Calculated properties

CsCl-type RhIn, Zr-on-In substitution, 12.5% Zr doping / DFT (PBEsol) / DOS near E_F (about ±0.4 eV) 0.508 states/eV per atom
BaSr5N3H3 (P31m) / RS-DDH / computed bandgap 3.0 eV
PuCl3 (P63/m), (0001) surface, 6.2 Å film / LDA+U+SOC / E_vac − E_VBM 6.1 eV
NaCl-type USb(001) surface, film thickness 9.1 Å / PBEsol+SOC / magnetic moment 1.1 μ_B/atom
gamma-MoC, Si-on-Mo substitution, substitution level 1/18 / DFT (PBEsol) / cell parameter a 2.889 Å / cell parameter along the c axis 2.798 Å / average distance from the dopant site to its 6 nearest neighbors 2.197 Å / relative change in mean atomic volume -0.461 %
Y2S3(010) surface (Pnma, no. 62), film thickness 7.7 Å / DFT-LDA (remark: doubtful: it includes the strain energy of another functional's geometry) / surface energy σ 1.1 J m⁻²
In6N5As (P3m1, no. 156), neutral N vacancy (site 2 of 5), 36 atoms per supercell / DFT (PBEsol) / computed HOMO-LUMO gap 0.000 eV
KBiO2(100) surface (C2/c, no. 15), film thickness 6.4 Å / hybrid DFT (HSE06) / surface energy σ 0.4 J m⁻²
TiNiAl5 (R3m, no. 160), Cd-on-Al substitution (site 5 of 5), substitution level 1/20 / mBEEF (remark: doubtful: it includes the strain energy of another functional's geometry) / ΔE_sub 0.7 eV
Ga3AsSb2 (Pmm2, no. 25), neutral interstitial Li, 24-atom supercell, referenced to the pure elements / revTPSS (remark: doubtful: it includes the strain energy of another functional's geometry) / ΔE_f -0.3 eV
Mg2InPN4 (Pmn2_1, no. 31) / HISS / computed largest spacing between adjacent energy levels near the Fermi level 4.228 eV / computed HOMO-LUMO gap 4.228 eV
MgZrZn2 (Fm-3m), (110) surface, 6.9 Å film / HSEsol / work function Φ 4.5 eV
Hf4CN (I4_1md, no. 109), P-on-N substitution, substitution level 1/6 / hybrid DFT (HSE06) / DOS near E_F (about ±0.4 eV) 0.358 states/eV per atom
YZnGa2 (P4/mmm, no. 123), Ca-on-Y substitution, substitution level 1/8 / DFT (r2SCAN) / ΔE_sub 1.2 eV
ScNiAl4 (P2_1/m, no. 11) / r2SCAN+rVV10 / cell volume per atom 16 A^3/atom
Ba2Cu4SnSb3 (P-4m2, no. 115), neutral Ba vacancy, 30-atom supercell, referenced to the pure elements / DFT (r2SCAN) / ΔE_f 4.0 eV